| crystal | space group | case | theory | remark | result |
|---|---|---|---|---|---|
| Ti₂AgAl₃ | No. 194 | - | HSE | - | near-Fermi-level density of states (DOS, window half-width ≈ 0.4 eV) 0.354 states/eV per atom; spin polarization P close to the Fermi level -36.20 %; largest local magnetic moment (spin contribution) 0.719 μ_B |
| ordered SnS₁.₂Te₀.₈ | No. 156 | (0001) biaxial strain, ε = -0.8% | TM | - | near-Fermi-level density of states (DOS, window half-width ≈ 0.4 eV) 0.291 states/eV per atom |
| CaCePd2As2 | P-3m1 | - | BEEF-vdW | - | near-Fermi-level density of states (DOS, window half-width ≈ 0.4 eV) 2.422 states/eV per atom |
| Sr2Pb2SiGe | Imma | - | TASK | - | near-Fermi-level density of states (DOS, window half-width ≈ 0.4 eV) 0.489 states/eV per atom |
| TiNb3Se8 | P-3m1 | - | rMS-RPBEl | - | near-Fermi-level density of states (DOS, window half-width ≈ 0.4 eV) 0.522 states/eV per atom |
| Ti₆NbAl₅ | No. 65 | - | optPBE-vdW | - | near-Fermi-level density of states (DOS, window half-width ≈ 0.4 eV) 0.912 states/eV per atom |
| Al₆PSb₅ | No. 47 | - | GGA-PBEsol | - | near-Fermi-level density of states (DOS, window half-width ≈ 0.4 eV) 0.482 states/eV per atom |
| Pb₃Nb₂ZrO₉ | No. 164 | - | r²SCAN | - | near-Fermi-level density of states (DOS, window half-width ≈ 0.4 eV) 0.341 states/eV per atom |
| Ta7Pt6 | R-3m | - | GGA-PBEsol | - | near-Fermi-level density of states (DOS, window half-width ≈ 0.4 eV) 0.705 states/eV per atom; polycrystalline shear modulus in the Voigt-Reuss-Hill approximation 133.1 GPa; VRH Young's modulus 343.0 GPa; elastic constant C11 501.7 GPa; elastic constant C12 167.4 GPa; elastic constant C13 153.2 GPa |
| Nb₃Si₅C₈ | No. 156 | - | HSE | - | near-Fermi-level density of states (DOS, window half-width ≈ 0.4 eV) 0.245 states/eV per atom |
| TiMo3Se2Te6 | P3m1 | -0.5% biaxial strain in the (0001) plane | rev-vdW-DF2 | - | near-Fermi-level density of states (DOS, window half-width ≈ 0.4 eV) 0.350 states/eV per atom; strain energy 0.629 meV atom⁻¹; mean biaxial stress (tension positive) -0.720 GPa |
| Ta₂TiNb₁₂ | No. 87 | under uniaxial strain of -1.5% in the [001] direction | r²SCAN | - | near-Fermi-level density of states (DOS, window half-width ≈ 0.4 eV) 1.379 states/eV per atom; strain energy 1.844 meV atom⁻¹; σ_uniaxial (tensile > 0) -2.253 GPa |
| FeCo₄Pd₈ | No. 12 | under an applied pressure of 8 GPa | HSE | - | near-Fermi-level density of states (DOS, window half-width ≈ 0.4 eV) 0.371 states/eV per atom; spin polarization P close to the Fermi level -45.94 %; largest local magnetic moment (spin contribution) 3.599 μ_B |
| ordered SnTaS₀.₅Se₃.₅ | No. 156 | - | optB88-vdW | - | near-Fermi-level density of states (DOS, window half-width ≈ 0.4 eV) 0.354 states/eV per atom |
| Fe2Pd9Bi | I4/mmm | I4/mmm order with 56% unlike pairs | GGA-PBEsol | - | near-Fermi-level density of states (DOS, window half-width ≈ 0.4 eV) 0.924 states/eV per atom; spin polarization P close to the Fermi level -44.57 %; largest local magnetic moment (spin contribution) 3.401 μ_B; relative energy E_rel (reference: P4/mmm ordering) 10.32 meV atom⁻¹ |
| Sr₄Ga₂C | No. 141 | - | MS-PBEl | - | near-Fermi-level density of states (DOS, window half-width ≈ 0.4 eV) 0.894 states/eV per atom |
| orthorhombic MnAl₆ | - | - | r2SCAN-L | - | near-Fermi-level density of states (DOS, window half-width ≈ 0.4 eV) 0.336 states/eV per atom |
| Cu₂CdSnSe₄ | No. 39 | - | r²SCAN | - | near-Fermi-level density of states (DOS, window half-width ≈ 0.4 eV) 0.273 states/eV per atom; relative energy E_rel (reference: I4̄ ordering) 64.75 meV atom⁻¹ |
| Hf₂MoTiO₈ | No. 21 | - | r²SCAN | - | near-Fermi-level density of states (DOS, window half-width ≈ 0.4 eV) 0.215 states/eV per atom; spin polarization P close to the Fermi level 94.95 %; largest local magnetic moment (spin contribution) 1.602 μ_B |
| NbV3Se6Te2 | P3m1 | on the lattice of NbZr3Se6Te2 | r2SCAN+D3(BJ) | doubtful: the cells may be in different spin or electronic states, so their differences needn't come from the stated change | near-Fermi-level density of states (DOS, window half-width ≈ 0.4 eV) 0.453 states/eV per atom |
| MnZnCu2Te4 | P-42m | - | r²SCAN | not the ground state | near-Fermi-level density of states (DOS, window half-width ≈ 0.4 eV) 0.515 states/eV per atom; largest local magnetic moment (spin contribution) 4.018 μ_B |
| Ni5Co2SiGe3 | P3m1 | - | v2-sregTM | - | near-Fermi-level density of states (DOS, window half-width ≈ 0.4 eV) 0.656 states/eV per atom |
| Y₂Co₆Al₃B | No. 187 | - | MVS | - | near-Fermi-level density of states (DOS, window half-width ≈ 0.4 eV) 0.866 states/eV per atom |
| Pt3SeS3Te2 | P3m1 | P3m1 order with 33% unlike pairs | r2SCAN+D3(BJ) | - | near-Fermi-level density of states (DOS, window half-width ≈ 0.4 eV) 0.303 states/eV per atom |
| BaPdSn₂ | No. 62 | - | GGA-PBEsol | - | near-Fermi-level density of states (DOS, window half-width ≈ 0.4 eV) 0.435 states/eV per atom |
| As4Al2NSb5 | Pm | - | HSE | - | near-Fermi-level density of states (DOS, window half-width ≈ 0.4 eV) 0.196 states/eV per atom |
| Co₃RuAg₆Cu₆ | No. 6 | under uniaxial strain of +0.5% in the [100] direction | GGA-PBEsol | - | near-Fermi-level density of states (DOS, window half-width ≈ 0.4 eV) 0.700 states/eV per atom; spin polarization P close to the Fermi level -46.09 %; largest local magnetic moment (spin contribution) 1.750 μ_B; strain energy 0.157 meV atom⁻¹; σ_uniaxial (tensile > 0) 0.811 GPa |
| ordered VPtS₃Te₀.₅Se₀.₅ | No. 8 | - | r²SCAN | - | near-Fermi-level density of states (DOS, window half-width ≈ 0.4 eV) 0.265 states/eV per atom; spin polarization P close to the Fermi level 55.00 %; largest local magnetic moment (spin contribution) 1.233 μ_B |
| MoCoGe | No. 62 | - | AM05 | - | near-Fermi-level density of states (DOS, window half-width ≈ 0.4 eV) 0.904 states/eV per atom |
| SnSi₇C₃Ge₅ | No. 160 | shear strain of +1.5% between the [11̄00] and [112̄0] directions | LDA | - | near-Fermi-level density of states (DOS, window half-width ≈ 0.4 eV) 0.107 states/eV per atom |
| VSn2PtSe8 | P3m1 | +1.6% uniaxial strain along [0001], other dimensions held | r2SCAN+rVV10 | - | near-Fermi-level density of states (DOS, window half-width ≈ 0.4 eV) 0.280 states/eV per atom; spin polarization P close to the Fermi level 68.29 %; largest local magnetic moment (spin contribution) 1.678 μ_B |
| TiNb₂WCo₂ | No. 107 | - | GGA-PBEsol | - | near-Fermi-level density of states (DOS, window half-width ≈ 0.4 eV) 1.094 states/eV per atom |